DFT results

When DyFe6GaGe5 (space group P-6m2) is calculated with r²SCAN (remark: 4f moments left out), the maximum magnetic moment on an individual atom is 2.58 Bohr magnetons, the J<sub>s</sub> is 0.00 T, the abs(P(E<sub>F</sub>)) is 0.00 % and the E(lowest non-FM order) − E(FM) is -21 meV per magnetic atom. When orthorhombic Cu<sub>2</sub>Y<sub>2</sub>O<sub>5</sub> (space group Pna2<sub>1</sub>) is calculated with HSE06, the Young's modulus E from the HSE06 hybrid functional is 152 GPa, the shear elastic modulus is 58.2 GPa and the K<sub>HSE06</sub> is 132 GPa. When NaAgF4 (space group I4/mcm) is calculated with G0W0 with the Bethe-Salpeter equation (from r2SCAN), the calculated optical band gap (G0W0-BSE) is 1.85 eV, the G0W0-BSE energy of the first direct exciton is 1.92 eV and the S<sub>1</sub> exciton binding energy on the G₀W₀ band structure is 3.30 eV. We ran r²SCAN on hexagonal nickel monotelluride (NM calculation) and found that its shear elastic modulus is 32.3 GPa and its Young's modulus is 88.1 GPa. When defect chalcopyrite mercury selenogallate is calculated with HSE06, the calculated E<sub>g</sub>^dir is 1.90 eV. Experimentally, HgGa2Se4 (I-4) has a smallest direct gap of 1.95 eV (thiogallate, 300 K, optical). When monoclinic Rh<sub>4</sub>Si<sub>3</sub>As (space group Pm) is calculated with r2SCAN+rVV10, the mean atomic volume is 14.1 Å³/atom. We ran r²SCAN on monoclinic Ga<sub>3</sub>Fe<sub>2</sub>Mn<sub>4</sub> (space group C2/m) and found that its calculated density is 7.59 g/cm3, its energy relative to competing phases is 61 meV/atom, its cohesive energy of the solid is 3.54 eV/atom and its total DOS at the Fermi energy is 0.40 per eV per atom. We ran r²SCAN on hexagonal ZnMn<sub>2</sub>C (space group P6<sub>3</sub>/mmc) and found that its shear elastic modulus is 98 GPa and its Young's modulus is 238 GPa. We ran r2SCAN+DMFT at 600 K with a fixed double counting on Ti2AsTe2 (space group R-3m) and found that its magnetic-ion PDOS normalized to the total DOS at the poorer DMFT gap edge (0 when the gap is absent or determined by a wide band) is 0.00 %. We ran PBEsol+DMFT at 600 K with a fixed double counting, paramagnetic on Heusler VFe<sub>2</sub>Si and found that its energy gap from paramagnetic DMFT is 0.0 eV, its effective mass enhancement from dynamical mean-field theory is 1.86, its DMFT electronic specific heat coefficient per formula unit is 24.0 mJ/(mol K²), its largest instantaneous local magnetic moment along one axis from DMFT is 1.76 Bohr magnetons and its largest long-lived local moment along one axis in paramagnetic DMFT is 0.59 Bohr magnetons. We ran HSE06 on CaV4O6 (space group Cmcm) and found that its calculated E<sub>g</sub>^dir is 1.21 eV, its calculated density is 4.95 g/cm3 and its energy relative to competing phases is 26 meV/atom. We ran r²SCAN on Li5Fe5Ti2O12 (space group P1) and found that its calculated density is 4.61 g/cm3, its energy relative to competing phases is 61 meV/atom and its cohesive energy of the solid is 5.28 eV/atom. When tetragonal HgCu<sub>2</sub>Br<sub>4</sub> (space group I-42m) is calculated with r2SCAN+rVV10, the ΔE<sub>f</sub> is -0.40 eV/atom. We ran PBEsol on the (010) surface of Fe7Al12 (space group P-1) and found that its γ<sub>surf</sub> is 2.04 J m-2. We ran r²SCAN on the (310) face of tetragonal Cr<sub>4</sub>CaC<sub>4</sub> (space group I4/m) and found that its workfunction is 4.04 eV. When the (112) face of orthorhombic ZnCo<sub>2</sub>Zr<sub>2</sub> (space group Immm) is calculated with r²SCAN, the workfunction is 4.03 eV.